Calculated properties

[PET-OMat-S+D3(BJ) (machine-learned potential)] C8H5ClAs4 in P-1, triclinic (remark: doubtful: it relaxed to a cell whose proportions differ from the given one's by over 8%): wavenumber of the lowest-lying optical phonon at the Brillouin zone centre (negative if imaginary) = 31.59 cm-1
[vdW-DF-cx] SrRhCuGe2 in I-4m2, tetragonal: density of states within about 0.2 eV of the Fermi energy = 0.583 states/eV per atom